α-cristobalite SiO₂(101) surface with 4.9 single silanol groups per nm², loss peak (mostly the bend of OH bonded to Al and Si) in the infrared difference spectrum (after less before, reacting groups only, field normal to the surface, 20 cm-1 line width) of the step Al-O-H* + Hf(NMe2)4 → Al-O-Hf(NMe2)3* + HNMe2 (earlier: AlMe3 monomer binds at O-H and loses Me as CH4, then H2O replaces the grafted group's Me with OH, releasing CH4 (twice)), lateral cell size 1.6 nm²; r²SCAN+rVV10 (remark: such values missed their lab check in r2SCAN+rVV10; the product may have lower forms); harmonic frequency ω 1146 cm-1
AlClI₂* dissociation to AlI₂* + Cl* on the Al/Co termination of CoAl(110), Cl-precovered at 6.6 nm⁻², simulation cell of 0.91 nm² in the surface plane; optB88-vdW//rev-vdW-DF2 (remark: the same calculation in rev-vdW-DF2 missed its lab check on clean surfaces' barriers; the program warned about an electronic state; the layer rearranges into a higher form than its reference, and a lower one may exist; no saddle was found on the path); shift in the gas-referenced energy maximum of the proposed path relative to the clean surface 2.00 eV
gas-phase ligand exchange Co(tmeda)Cl2 + SiH2I2 → Co(tmeda)ClI + SiH2ClI, tmeda: tetramethylethylenediamine; ωB97M-V//ωB97X-D3(BJ); ratio of the Eckart tunneling-corrected to the uncorrected rate constant for the highest TS at 100 °C 1; ratio of the Eckart tunneling-corrected to the uncorrected rate constant for the highest TS at 200 °C 1; ratio of the Eckart tunneling-corrected to the uncorrected rate constant for the highest TS at 300 °C 1; ratio of the Eckart tunneling-corrected to the uncorrected rate constant for the highest TS at 400 °C 1
La₂O₃ with an amorphous structure, reaction La-O + HCl → La-Cl + H-O of one molecule with one La-O bond, local geometry of one bond selected for a low transition state: length 2.33 Å, La–O–La angles involving it 104° and 141°, 5 O nearest neighbours at the attacked La, 3 La at the leaving O; r²SCAN+rVV10 (remark: this method missed its lab check on reaction energies; a learned potential made the glass; other bonds change too; the search is unsure in glasses with a metal; the molecule falls apart with no barrier; the attacked bond doesn't fully break); net reaction energy E_rxn (reference: molecule in vacuum and empty glass matrix, negative values favorable) -2.91 eV